Nb5Si3 (pentaniobium trisilicide) (No. 69), substitutional Pb impurity at the Nb site (4-fold site), 1 out of 20 | r2SCAN+rVV10 | density of states within about 0.4 eV of the Fermi level 0.426 states/eV per atom
ZrTa2MoS8 (No. 25), neutral Ta vacancy (site 2 of 2), periodic cell with 24 atoms | MVS (remark: doubtful: the cells may be in different spin or electronic states, so their differences needn't come from the stated change) | density of states within about 0.4 eV of the Fermi level 0.426 states/eV per atom | spin polarisation near the Fermi level 7.03 % | net spin moment of the cell 0.937 μB | largest spin moment on one atom 0.556 μB
Y5Ga3Ge (No. 8) | optB88-vdW | density of states within about 0.4 eV of the Fermi level 0.745 states/eV per atom
Ga3AlN2P2 (No. 160), substitutional C impurity at the N site (next to 4 Ga), 12.5% C-doped | HSE06 | density of states within about 0.4 eV of the Fermi level 0.088 states/eV per atom
Sr2MgRh4As3 (C222), Sn substituting for As (4-fold site), 1 in 9 | r2SCAN | density of states within about 0.4 eV of the Fermi level 0.459 states/eV per atom
Ti2C (Fd-3m), La substituting for Ti, 1 in 32 | HISS | density of states within about 0.4 eV of the Fermi level 0.343 states/eV per atom
Ba2Au3Sn4Ge (No. 115), neutral Sn-on-Au antisite (5-fold site), periodic cell with 30 atoms | BEEF-vdW | density of states within about 0.4 eV of the Fermi level 0.357 states/eV per atom
Sc4IrAg3 (No. 166) | r2SCAN | density of states within about 0.4 eV of the Fermi level 0.684 states/eV per atom
Zr2CuAs4 (No. 115), neutral As vacancy (site 2 of 3), periodic cell with 28 atoms | PBEsol | density of states within about 0.4 eV of the Fermi level 0.275 states/eV per atom
Mg2Si (magnesium silicide) (No. 129), neutral Mg-on-Si antisite, periodic cell with 24 atoms | vdW-DF (remark: doubtful) | density of states within about 0.4 eV of the Fermi level 0.316 states/eV per atom
InGa5N5As (No. 8), substitutional Zn impurity at the Ga site (site 2 of 5), 1 out of 15 | r2SCAN | density of states within about 0.4 eV of the Fermi level 0.028 states/eV per atom
SrPuO4 (R-3m), N substituting for O (4-fold site), 1 in 16 | PBEsol+U (remark: doubtful) | density of states within about 0.4 eV of the Fermi level 0.401 states/eV per atom | spin polarisation near the Fermi level 69.20 %
La8Bi3Te4Se (No. 166), substitutional W impurity at the Bi site, 1 out of 6 | r2SCAN | density of states within about 0.4 eV of the Fermi level 0.510 states/eV per atom
Sr3FeSn2O9 (No. 164) | HISS | density of states within about 0.4 eV of the Fermi level 0.073 states/eV per atom | spin polarisation near the Fermi level 100 % | largest spin moment on one atom 3.820 μB
Ca2Ag3AlSn4 (C222), Zn substituting for Sn (site 3 of 3), 1 in 12 | r2SCAN | density of states within about 0.4 eV of the Fermi level 0.252 states/eV per atom
SrIr5Zn7 (No. 5) | HSE12 | density of states within about 0.4 eV of the Fermi level 0.315 states/eV per atom